Simulation summary

- wurtzite AlN(0001) film sandwiched between Ti-terminated TiN(111) electrodes under short-circuit conditions, 8 cation planes thick, rock-salt TiN strained to fit the film, abrupt single-domain model, with 2/3 N added for each outermost cation at its top interface, polarized away from the top interface: RPBE on r2SCAN+rVV10 geometries (remark: the same calculation in HSE06 missed its lab check; an electrode reconstructed) electron barrier (interface that the polarization points away from) 2.75 eV, electron barrier (interface that the polarization points toward) 2.20 eV, hole barrier (interface that the polarization points away from) 1.57 eV, hole barrier (interface that the polarization points toward) 2.12 eV